{"compound": "low-density non-crystalline InGaZnO4 (mass density 4.75 g/cm³)", "system": "In atom (bonded to 4 O at 2.05 to 2.10 Å), non-defective cell, melt-quench realization 8", "method": "LAK on r2SCAN geometries", "remark": "such values missed their lab check, which had only other elements; a learned potential made the glass; the sign means little, as η is near 1", "C_Q(¹¹⁵In) [MHz]": 129}